DFT results

NiCu2Zn9 in P-1
functional: r²SCAN
interband imaginary permittivity ε″ at 3 eV: 12
interband imaginary permittivity ε″ at 5 eV: 5.5

intermetallic Sc₂RuGa in P4/mmm
functional: r²SCAN
interband imaginary permittivity ε″ at 3 eV: 16
interband imaginary permittivity ε″ at 5 eV: 9.7

IrPdGe2 in P21/m
functional: r²SCAN
interband imaginary permittivity ε″ at 0.5 eV: 37
interband imaginary permittivity ε″ at 0.75 eV: 30
interband imaginary permittivity ε″ at 1 eV: 23
interband imaginary permittivity ε″ at 1.25 eV: 24
interband imaginary permittivity ε″ at 1.5 eV: 20
interband imaginary permittivity ε″ at 2 eV: 15

intermetallic Sr₃Rh in Cmcm
functional: r2SCAN+rVV10
interband imaginary permittivity ε″ at 3 eV: 6.3
interband imaginary permittivity ε″ at 5 eV: 1.9

intermetallic TiBi₄ in P4/mcc
functional: r2SCAN+rVV10
interband imaginary permittivity ε″ at 3 eV: 19
interband imaginary permittivity ε″ at 5 eV: 6.8

zirconium palladium aluminum silicide Zr₃PdAl₃Si₂ in P6̄2m
functional: r²SCAN
interband imaginary permittivity ε″ at 3 eV: 19
interband imaginary permittivity ε″ at 5 eV: 11

Y2NiSi in Amm2
functional: r²SCAN
interband imaginary permittivity ε″ at 3 eV: 8.2
interband imaginary permittivity ε″ at 5 eV: 7.6

sylvanite AgAuTe₄
functional: r2SCAN+rVV10
interband imaginary permittivity ε″ at 3 eV: 9.7
interband imaginary permittivity ε″ at 5 eV: 6.8

intermetallic Pd₁₅In₄Bi in P4/mmm
functional: r²SCAN
interband imaginary permittivity ε″ at 3 eV: 11
interband imaginary permittivity ε″ at 5 eV: 5.1

intermetallic Au₂HfGa in I4/mmm
functional: r²SCAN
interband imaginary permittivity ε″ at 3 eV: 12
interband imaginary permittivity ε″ at 5 eV: 8.0

LaAgGa3 in I4mm
functional: r²SCAN
interband imaginary permittivity ε″ at 0.5 eV: 55
interband imaginary permittivity ε″ at 0.75 eV: 70
interband imaginary permittivity ε″ at 1 eV: 37
interband imaginary permittivity ε″ at 1.25 eV: 29
interband imaginary permittivity ε″ at 1.5 eV: 28
interband imaginary permittivity ε″ at 2 eV: 24

intermetallic ZrPd₂Au₂ in C2/m
functional: r²SCAN
interband imaginary permittivity ε″ at 3 eV: 16
interband imaginary permittivity ε″ at 5 eV: 8.1

intermetallic Ag₂GaAl₂ in P3̄m1
functional: r²SCAN
interband imaginary permittivity ε″ at 0.5 eV: 189
interband imaginary permittivity ε″ at 0.75 eV: 145
interband imaginary permittivity ε″ at 1 eV: 85
interband imaginary permittivity ε″ at 1.25 eV: 58
interband imaginary permittivity ε″ at 1.5 eV: 40
interband imaginary permittivity ε″ at 2 eV: 22

yttrium gallium telluride Y₄Ga₂Te in I4̄2d
functional: r²SCAN
interband imaginary permittivity ε″ at 3 eV: 11
interband imaginary permittivity ε″ at 5 eV: 8.8

intermetallic Ca₆PdIn₅ in Immm
functional: r²SCAN
interband imaginary permittivity ε″ at 0.5 eV: 51
interband imaginary permittivity ε″ at 0.75 eV: 21
interband imaginary permittivity ε″ at 1 eV: 15
interband imaginary permittivity ε″ at 1.25 eV: 16
interband imaginary permittivity ε″ at 1.5 eV: 12
interband imaginary permittivity ε″ at 2 eV: 8.9

intermetallic YGa₂ in Imma
functional: r²SCAN
interband imaginary permittivity ε″ at 3 eV: 19
interband imaginary permittivity ε″ at 5 eV: 7.2

strontium manganese carbide SrMnC in P4/nmm
functional: r2SCAN+rVV10
interband imaginary permittivity ε″ at 0.5 eV: 45
interband imaginary permittivity ε″ at 0.75 eV: 22
interband imaginary permittivity ε″ at 1 eV: 21
interband imaginary permittivity ε″ at 1.25 eV: 18
interband imaginary permittivity ε″ at 1.5 eV: 16
interband imaginary permittivity ε″ at 2 eV: 9.8

intermetallic Mg₂PdGa in P2₁/m
functional: r²SCAN
interband imaginary permittivity ε″ at 3 eV: 10
interband imaginary permittivity ε″ at 5 eV: 4.0

magnesium iridium oxide MgIr₂O₆ in P4₂/mnm
functional: r²SCAN
interband imaginary permittivity ε″ at 3 eV: 5.0
interband imaginary permittivity ε″ at 5 eV: 4.2

TaFeCoNi in Pmmm
functional: r²SCAN
interband imaginary permittivity ε″ at 3 eV: 27
interband imaginary permittivity ε″ at 5 eV: 10

intermetallic Ag₈AuIn₂ in C2/m
functional: r²SCAN
interband imaginary permittivity ε″ at 0.5 eV: 105
interband imaginary permittivity ε″ at 0.75 eV: 48
interband imaginary permittivity ε″ at 1 eV: 26
interband imaginary permittivity ε″ at 1.25 eV: 16
interband imaginary permittivity ε″ at 1.5 eV: 11
interband imaginary permittivity ε″ at 2 eV: 9.5

SrY3Ag4 in P4/mmm
functional: r²SCAN
interband imaginary permittivity ε″ at 3 eV: 5.8
interband imaginary permittivity ε″ at 5 eV: 5.3

La3Au4Zn4 in Immm
functional: r²SCAN
interband imaginary permittivity ε″ at 3 eV: 6.5
interband imaginary permittivity ε″ at 5 eV: 7.4

ordered Sr₀.₅Ca₀.₅La in R3m
functional: r²SCAN
interband imaginary permittivity ε″ at 0.5 eV: 54
interband imaginary permittivity ε″ at 0.75 eV: 41
interband imaginary permittivity ε″ at 1 eV: 32
interband imaginary permittivity ε″ at 1.25 eV: 24
interband imaginary permittivity ε″ at 1.5 eV: 24
interband imaginary permittivity ε″ at 2 eV: 15